compound, symmetry, method, result
Bi₂CeS₆Tl₃, C2/m, r2SCAN+rVV10, mean atomic volume 27.2 Å³/atom
RaS₁₆V₁₂, Cm, r²SCAN, energy above the convex hull 0.0 meV/atom; atomization energy per atom 4.99 eV atom⁻¹; density ρ 4.25 g/cm³; formation energy per atom including spin-orbit coupling -1.374 eV atom⁻¹
F₆NpRb₂, P3̄1m, r2SCAN+U, Np-site μ_spin magnitude (incl. SOC) 2.46 μ_B; total spin moment (SOC included) 2.87 μB per formula unit
GaPtTi, Cm, r²SCAN, average Bader charge of Ti 1.54 e; average Bader charge of Pt -1.78 e; average Bader charge of Ga 0.23 e
CaN₂Rh₂Sr, P4̄m2, HSE, calculated band gap 0.00 eV
CoLa₂Ni₂, Immm, r²SCAN, Fermi-level density of states 0.66 per eV per atom
CaThSi2O7, C2, r²SCAN, mean atoms-in-molecules (AIM) basin volume for Ca 12.4 Å^3; mean atoms-in-molecules (AIM) basin volume for Th 18.8 Å^3; mean atoms-in-molecules (AIM) basin volume for Si 2.8 Å^3; mean atoms-in-molecules (AIM) basin volume for O 16.5 Å^3
O₉S₂Ta₂, P2₁/c, r²SCAN, B_0 73 GPa
H₂IRbS, Pmma, r2SCAN+rVV10, calculated min. direct gap 4.22 eV; calculated band gap with SOC 3.99 eV
BeSeO₄·4H₂O, Cmce, r2SCAN+rVV10 shifted to the HSE06 gap, energy at which direct absorption first reaches 1 per micrometre 7.13 eV; calculated absorption onset relative to the band gap 0.79 eV; energy at which direct absorption first reaches 10 per micrometre 7.70 eV; direct-transition absorption coefficient α(589 nm) 0.00 per μm; theoretical maximum power conversion efficiency of a 0.5 μm thick solar cell from direct absorption 0.0 %
MnFeCoSb, F-43m, r²SCAN, imaginary part of the interband dielectric function at 3 eV 27; imaginary part of the interband dielectric function at 5 eV 6.1
Sr2ZnGa3Ge4, P-4m2, r²SCAN, 3d orbital population per Zn atom (occupied states) 10; DOS-weighted average of E − E_F over occupied Zn 3d states -7.76 eV; 4s orbital population per Ga atom (occupied states) 1.2; DOS-weighted average of E − E_F over occupied Ga 4s states -6.99 eV; 4p orbital population per Ga atom (occupied states) 2.2; DOS-weighted average of E − E_F over occupied Ga 4p states -4.43 eV